Relaxed structures from a DFT study of the step Me* → CH2* + H* (earlier: Me is adsorbed alone) on bare Mo(110)

They can include metastable forms, forms that only their symmetry keeps from distorting, and reference structures, such as a clean host or a free molecule. Many lattices were held, and may come from another functional. Learned potentials proposed many of the starting structures, and made any amorphous part.

A slab (1 C, 3 H and 64 Mo atoms), relaxed in r2SCAN+rVV10 with the first 32 atoms held:
68
Lattice="10.8912 0 0 -3.6304 10.2683 0 0 0 19" pbc="T T F"
Mo 0.908 1.284 4.75
Mo 3.63 1.284 4.75
Mo 6.353 1.284 4.75
Mo 9.076 1.284 4.75
Mo 0 3.851 4.75
Mo 2.723 3.851 4.75
Mo 5.446 3.851 4.75
Mo 8.168 3.851 4.75
Mo -0.908 6.418 4.75
Mo 1.815 6.418 4.75
Mo 4.538 6.418 4.75
Mo 7.261 6.418 4.75
Mo -1.815 8.985 4.75
Mo 0.908 8.985 4.75
Mo 3.63 8.985 4.75
Mo 6.353 8.985 4.75
Mo 0 0 6.973
Mo 2.723 0 6.973
Mo 5.446 0 6.973
Mo 8.168 0 6.973
Mo -0.908 2.567 6.973
Mo 1.815 2.567 6.973
Mo 4.538 2.567 6.973
Mo 7.261 2.567 6.973
Mo -1.815 5.134 6.973
Mo 0.908 5.134 6.973
Mo 3.63 5.134 6.973
Mo 6.353 5.134 6.973
Mo -2.723 7.701 6.973
Mo 0 7.701 6.973
Mo 2.723 7.701 6.973
Mo 5.446 7.701 6.973
Mo 0.893 1.277 9.191
Mo 3.623 1.29 9.212
Mo 6.355 1.283 9.195
Mo 9.077 1.281 9.202
Mo -0.001 3.845 9.205
Mo 2.725 3.849 9.207
Mo 8.168 3.847 9.198
Mo 5.437 3.855 9.212
Mo -0.911 6.42 9.194
Mo 1.82 6.42 9.205
Mo 4.539 6.434 9.191
Mo 7.259 6.416 9.207
Mo -1.814 8.986 9.206
Mo 0.91 8.986 9.198
Mo 3.633 8.984 9.202
Mo 6.354 8.984 9.207
Mo 0.005 0.013 11.325
Mo 5.437 0.004 11.319
Mo 8.168 0 11.316
Mo -0.882 2.576 11.326
Mo 7.254 2.573 11.319
Mo 6.364 5.127 11.316
Mo 9.074 5.133 11.331
Mo 0.838 5.183 11.314
Mo 0 7.703 11.331
Mo 2.723 7.674 11.326
Mo 5.434 7.692 11.325
Mo 8.16 7.707 11.323
Mo -0.897 10.26 11.316
Mo 4.569 2.544 11.361
Mo 1.818 2.602 11.363
Mo 3.599 5.119 11.363
C 3.332 3.419 13.076
H 2.36 3.025 13.47
H 3.38 4.468 13.47
H 4.109 2.87 13.647

A slab (1 C, 3 H and 64 Mo atoms), relaxed in rev-vdW-DF2 with the first 32 atoms held:
68
Lattice="10.8912 0 0 -3.6304 10.2683 0 0 0 19" pbc="T T F"
Mo 0.908 1.284 4.75
Mo 3.63 1.284 4.75
Mo 6.353 1.284 4.75
Mo 9.076 1.284 4.75
Mo 0 3.851 4.75
Mo 2.723 3.851 4.75
Mo 5.446 3.851 4.75
Mo 8.168 3.851 4.75
Mo -0.908 6.418 4.75
Mo 1.815 6.418 4.75
Mo 4.538 6.418 4.75
Mo 7.261 6.418 4.75
Mo -1.815 8.985 4.75
Mo 0.908 8.985 4.75
Mo 3.63 8.985 4.75
Mo 6.353 8.985 4.75
Mo 0 0 6.973
Mo 2.723 0 6.973
Mo 5.446 0 6.973
Mo 8.168 0 6.973
Mo -0.908 2.567 6.973
Mo 1.815 2.567 6.973
Mo 4.538 2.567 6.973
Mo 7.261 2.567 6.973
Mo -1.815 5.134 6.973
Mo 0.908 5.134 6.973
Mo 3.63 5.134 6.973
Mo 6.353 5.134 6.973
Mo -2.723 7.701 6.973
Mo 0 7.701 6.973
Mo 2.723 7.701 6.973
Mo 5.446 7.701 6.973
Mo 0.893 1.277 9.186
Mo 3.623 1.291 9.208
Mo 6.355 1.282 9.189
Mo 9.077 1.281 9.197
Mo -0.001 3.844 9.2
Mo 2.725 3.849 9.2
Mo 8.168 3.848 9.193
Mo 5.436 3.855 9.208
Mo -0.912 6.421 9.189
Mo 1.821 6.42 9.2
Mo 4.539 6.433 9.186
Mo 7.259 6.416 9.201
Mo -1.814 8.987 9.201
Mo 0.91 8.986 9.193
Mo 3.633 8.984 9.197
Mo 6.355 8.984 9.202
Mo 0.005 0.013 11.319
Mo 5.438 0.002 11.314
Mo 8.167 0.001 11.309
Mo -0.884 2.576 11.32
Mo 7.256 2.573 11.314
Mo 6.362 5.13 11.309
Mo 9.073 5.134 11.325
Mo 0.838 5.183 11.305
Mo -0.001 7.704 11.325
Mo 2.722 7.675 11.32
Mo 5.435 7.691 11.319
Mo 8.161 7.706 11.317
Mo -0.901 10.261 11.308
Mo 4.576 2.539 11.353
Mo 1.819 2.605 11.356
Mo 3.596 5.118 11.356
C 3.336 3.416 13.063
H 2.358 3.015 13.463
H 3.388 4.472 13.463
H 4.124 2.859 13.63

A slab (1 C, 3 H and 64 Mo atoms), relaxed in PBEsol with the first 32 atoms held:
68
Lattice="10.8912 0 0 -3.6304 10.2683 0 0 0 19" pbc="T T F"
Mo 0.908 1.284 4.75
Mo 3.63 1.284 4.75
Mo 6.353 1.284 4.75
Mo 9.076 1.284 4.75
Mo 0 3.851 4.75
Mo 2.723 3.851 4.75
Mo 5.446 3.851 4.75
Mo 8.168 3.851 4.75
Mo -0.908 6.418 4.75
Mo 1.815 6.418 4.75
Mo 4.538 6.418 4.75
Mo 7.261 6.418 4.75
Mo -1.815 8.985 4.75
Mo 0.908 8.985 4.75
Mo 3.63 8.985 4.75
Mo 6.353 8.985 4.75
Mo 0 0 6.973
Mo 2.723 0 6.973
Mo 5.446 0 6.973
Mo 8.168 0 6.973
Mo -0.908 2.567 6.973
Mo 1.815 2.567 6.973
Mo 4.538 2.567 6.973
Mo 7.261 2.567 6.973
Mo -1.815 5.134 6.973
Mo 0.908 5.134 6.973
Mo 3.63 5.134 6.973
Mo 6.353 5.134 6.973
Mo -2.723 7.701 6.973
Mo 0 7.701 6.973
Mo 2.723 7.701 6.973
Mo 5.446 7.701 6.973
Mo 0.891 1.275 9.161
Mo 3.62 1.29 9.185
Mo 6.355 1.282 9.167
Mo 9.077 1.281 9.174
Mo -0.001 3.844 9.178
Mo 2.724 3.849 9.174
Mo 8.168 3.847 9.17
Mo 5.436 3.858 9.185
Mo -0.912 6.421 9.166
Mo 1.821 6.42 9.178
Mo 4.54 6.436 9.161
Mo 7.259 6.416 9.179
Mo -1.814 8.987 9.179
Mo 0.911 8.986 9.17
Mo 3.633 8.985 9.174
Mo 6.354 8.984 9.18
Mo 0.007 0.016 11.264
Mo 5.439 0.002 11.26
Mo 8.167 0.001 11.255
Mo 4.58 2.537 11.298
Mo -0.884 2.578 11.267
Mo 1.82 2.611 11.302
Mo 7.256 2.573 11.261
Mo -1.815 5.134 11.271
Mo 3.59 5.115 11.302
Mo 6.363 5.13 11.256
Mo 0.836 5.184 11.257
Mo -0.001 7.701 11.271
Mo 2.72 7.675 11.267
Mo 5.433 7.689 11.264
Mo 8.162 7.706 11.261
Mo -0.9 10.26 11.256
C 3.325 3.425 12.95
H 2.349 3.017 13.368
H 3.384 4.481 13.368
H 4.126 2.859 13.505

A slab (1 C, 3 H and 64 Mo atoms), relaxed in r2SCAN+rVV10 with the first 32 atoms held:
68
Lattice="10.8912 0 0 -3.6304 10.2683 0 0 0 19" pbc="T T F"
Mo 0.908 1.284 4.75
Mo 3.63 1.284 4.75
Mo 6.353 1.284 4.75
Mo 9.076 1.284 4.75
Mo 0 3.851 4.75
Mo 2.723 3.851 4.75
Mo 5.446 3.851 4.75
Mo 8.168 3.851 4.75
Mo -0.908 6.418 4.75
Mo 1.815 6.418 4.75
Mo 4.538 6.418 4.75
Mo 7.261 6.418 4.75
Mo -1.815 8.985 4.75
Mo 0.908 8.985 4.75
Mo 3.63 8.985 4.75
Mo 6.353 8.985 4.75
Mo 0 0 6.973
Mo 2.723 0 6.973
Mo 5.446 0 6.973
Mo 8.168 0 6.973
Mo -0.908 2.567 6.973
Mo 1.815 2.567 6.973
Mo 4.538 2.567 6.973
Mo 7.261 2.567 6.973
Mo -1.815 5.134 6.973
Mo 0.908 5.134 6.973
Mo 3.63 5.134 6.973
Mo 6.353 5.134 6.973
Mo -2.723 7.701 6.973
Mo 0 7.701 6.973
Mo 2.723 7.701 6.973
Mo 5.446 7.701 6.973
Mo 0.915 1.275 9.203
Mo 3.628 1.287 9.192
Mo 6.347 1.287 9.215
Mo 9.077 1.286 9.2
Mo 0.012 3.849 9.21
Mo 2.739 3.849 9.214
Mo 5.468 3.873 9.171
Mo 8.175 3.853 9.203
Mo -0.906 6.415 9.199
Mo 1.814 6.417 9.205
Mo 4.544 6.422 9.203
Mo 7.266 6.422 9.205
Mo -1.825 8.963 9.174
Mo 0.9 8.985 9.207
Mo 3.62 8.992 9.209
Mo 6.347 8.986 9.208
Mo 0.001 0.011 11.311
Mo 8.155 0.013 11.327
Mo -0.887 2.557 11.321
Mo 7.27 2.563 11.332
Mo -1.808 5.129 11.323
Mo 0.903 5.134 11.338
Mo 3.65 5.113 11.337
Mo 6.343 5.118 11.322
Mo -2.72 7.702 11.312
Mo 0.004 7.706 11.32
Mo 2.695 7.725 11.318
Mo 5.446 7.685 11.318
Mo -0.925 10.266 11.345
Mo 1.834 2.53 11.418
Mo 4.606 2.569 11.355
Mo 1.849 10.262 11.379
H 2.185 4.246 12.466
C 3.413 1.467 12.806
H 3.376 0.393 13.218
H 3.506 2.033 13.742

A slab (1 C, 3 H and 64 Mo atoms), relaxed in rev-vdW-DF2 with the first 32 atoms held:
68
Lattice="10.8912 0 0 -3.6304 10.2683 0 0 0 19" pbc="T T F"
Mo 0.908 1.284 4.75
Mo 3.63 1.284 4.75
Mo 6.353 1.284 4.75
Mo 9.076 1.284 4.75
Mo 0 3.851 4.75
Mo 2.723 3.851 4.75
Mo 5.446 3.851 4.75
Mo 8.168 3.851 4.75
Mo -0.908 6.418 4.75
Mo 1.815 6.418 4.75
Mo 4.538 6.418 4.75
Mo 7.261 6.418 4.75
Mo -1.815 8.985 4.75
Mo 0.908 8.985 4.75
Mo 3.63 8.985 4.75
Mo 6.353 8.985 4.75
Mo 0 0 6.973
Mo 2.723 0 6.973
Mo 5.446 0 6.973
Mo 8.168 0 6.973
Mo -0.908 2.567 6.973
Mo 1.815 2.567 6.973
Mo 4.538 2.567 6.973
Mo 7.261 2.567 6.973
Mo -1.815 5.134 6.973
Mo 0.908 5.134 6.973
Mo 3.63 5.134 6.973
Mo 6.353 5.134 6.973
Mo -2.723 7.701 6.973
Mo 0 7.701 6.973
Mo 2.723 7.701 6.973
Mo 5.446 7.701 6.973
Mo 0.916 1.274 9.198
Mo 3.626 1.288 9.191
Mo 6.348 1.287 9.21
Mo 9.078 1.286 9.195
Mo 2.739 3.849 9.211
Mo 0.009 3.85 9.202
Mo 5.468 3.87 9.166
Mo 8.173 3.852 9.198
Mo -0.907 6.416 9.193
Mo 1.813 6.416 9.2
Mo 4.545 6.419 9.197
Mo 7.266 6.422 9.2
Mo -1.822 8.965 9.171
Mo 0.9 8.984 9.202
Mo 3.623 8.99 9.202
Mo 6.348 8.985 9.203
Mo -0.001 0.007 11.305
Mo 2.723 0.002 11.344
Mo 8.162 0.01 11.325
Mo -0.89 2.556 11.316
Mo 7.263 2.562 11.329
Mo -1.807 5.127 11.316
Mo 0.891 5.144 11.33
Mo 3.652 5.11 11.332
Mo 6.342 5.114 11.318
Mo -2.716 7.703 11.308
Mo 0.003 7.71 11.317
Mo 2.703 7.717 11.313
Mo 5.447 7.683 11.312
Mo 1.816 2.54 11.408
Mo 4.602 2.557 11.35
Mo 1.865 10.247 11.36
H 2.174 4.254 12.465
C 3.316 1.531 12.814
H 3.266 0.454 13.24
H 3.426 2.106 13.752

A slab (1 C, 3 H and 64 Mo atoms), relaxed in PBEsol with the first 32 atoms held:
68
Lattice="10.8912 0 0 -3.6304 10.2683 0 0 0 19" pbc="T T F"
Mo 0.908 1.284 4.75
Mo 3.63 1.284 4.75
Mo 6.353 1.284 4.75
Mo 9.076 1.284 4.75
Mo 0 3.851 4.75
Mo 2.723 3.851 4.75
Mo 5.446 3.851 4.75
Mo 8.168 3.851 4.75
Mo -0.908 6.418 4.75
Mo 1.815 6.418 4.75
Mo 4.538 6.418 4.75
Mo 7.261 6.418 4.75
Mo -1.815 8.985 4.75
Mo 0.908 8.985 4.75
Mo 3.63 8.985 4.75
Mo 6.353 8.985 4.75
Mo 0 0 6.973
Mo 2.723 0 6.973
Mo 5.446 0 6.973
Mo 8.168 0 6.973
Mo -0.908 2.567 6.973
Mo 1.815 2.567 6.973
Mo 4.538 2.567 6.973
Mo 7.261 2.567 6.973
Mo -1.815 5.134 6.973
Mo 0.908 5.134 6.973
Mo 3.63 5.134 6.973
Mo 6.353 5.134 6.973
Mo -2.723 7.701 6.973
Mo 0 7.701 6.973
Mo 2.723 7.701 6.973
Mo 5.446 7.701 6.973
Mo 5.469 3.872 9.142
Mo -1.825 8.961 9.144
Mo 0.916 1.273 9.174
Mo 3.628 1.289 9.161
Mo 6.348 1.288 9.186
Mo 9.078 1.286 9.172
Mo 0.011 3.849 9.181
Mo 2.74 3.849 9.185
Mo 8.174 3.853 9.173
Mo -0.906 6.415 9.17
Mo 1.813 6.417 9.176
Mo 4.544 6.421 9.173
Mo 7.266 6.422 9.176
Mo 0.899 8.984 9.178
Mo 3.621 8.992 9.18
Mo 6.347 8.985 9.18
Mo 0 0.008 11.25
Mo 2.723 0.001 11.289
Mo 8.159 0.012 11.268
Mo -0.892 2.557 11.259
Mo 4.6 2.561 11.296
Mo 7.264 2.561 11.274
Mo -1.808 5.128 11.261
Mo 0.896 5.141 11.276
Mo 3.649 5.114 11.277
Mo 6.345 5.113 11.262
Mo -2.716 7.704 11.253
Mo 0.004 7.71 11.264
Mo 2.699 7.72 11.259
Mo 5.447 7.684 11.256
Mo 1.856 10.256 11.308
Mo 1.831 2.535 11.354
H 2.183 4.242 12.386
C 3.333 1.516 12.731
H 3.294 0.42 13.142
H 3.451 2.057 13.689
